First-principles data

| Compound | Space group | Case | Functional | Remark | Formation energy [eV/atom] |
|---|---|---|---|---|---|
| Y5Ti3N8 | #166 | C2/m ordered phase, 50% dissimilar pairs | HSE06 | doubtful: it includes the strain energy of another functional's geometry | -1.7 |